DFT results

At the DD-r2SCANH level, Al2 O7 Si2 (#12) shows a DD-r2SCANH minimum direct gap minus fundamental gap of 0.00 eV.

According to DD-r2SCANH with spin-orbit coupling, Al2 Te4 Zn1 (#82) has a DD-r2SCANH minimum direct gap minus fundamental gap of 0.15 eV.

At the DD-r2SCANH with spin-orbit coupling level, K1 Li2 P1 Se4 (#121) shows a DD-r2SCANH minimum direct gap minus fundamental gap of 0.00 eV.

At the DD-r2SCANH with spin-orbit coupling level, Se1 Te1 Zn2 (#156) shows a DD-r2SCANH minimum direct gap minus fundamental gap of 0.00 eV.

At the DD-r2SCANH with spin-orbit coupling level, Tl3VO4 (Imm2) shows a DD-r2SCANH minimum direct gap minus fundamental gap of 0.25 eV.

According to DD-r2SCANH with spin-orbit coupling, Sb1 Se3 Y1 (#62) has a DD-r2SCANH minimum direct gap minus fundamental gap of 0.03 eV.

According to DD-r2SCANH with spin-orbit coupling, B6 Cd1 Hf1 O18 Sr6 (#148) has a DD-r2SCANH minimum direct gap minus fundamental gap of 0.09 eV.

According to DD-r2SCANH with spin-orbit coupling, Ba2 Mg1 O3 (#15) has a DD-r2SCANH minimum direct gap minus fundamental gap of 0.00 eV.

At the DD-r2SCANH level, O12 Sc4 Ti3 (#2) shows a DD-r2SCANH minimum direct gap minus fundamental gap of 0.00 eV.

According to DD-r2SCANH with spin-orbit coupling, O8 Sr2 Zr3 (#12) has a DD-r2SCANH minimum direct gap minus fundamental gap of 0.18 eV.

At the DD-r2SCANH with spin-orbit coupling level, In1 Mg2 N4 Sb1 (#31) shows a DD-r2SCANH minimum direct gap minus fundamental gap of 0.00 eV.

At the DD-r2SCANH with spin-orbit coupling level, Bi6 Mo1 O12 (#148) shows a DD-r2SCANH minimum direct gap minus fundamental gap of 0.34 eV.

According to DD-r2SCANH with spin-orbit coupling, trigonal Y<sub>2</sub>O<sub>2</sub>S has a DD-r2SCANH minimum direct gap minus fundamental gap of 0.24 eV.

At the DD-r2SCANH with spin-orbit coupling level, Na2BeSnS4 (I-4) shows a DD-r2SCANH minimum direct gap minus fundamental gap of 0.00 eV.

At the DD-r2SCANH level, Nd1 O8 Rb1 W2 (#15) (remark: 4f levels left out) shows a DD-r2SCANH minimum direct gap minus fundamental gap of 0.02 eV.

According to DD-r2SCANH with spin-orbit coupling, Sr8As5I (I-4) has a DD-r2SCANH minimum direct gap minus fundamental gap of 0.00 eV.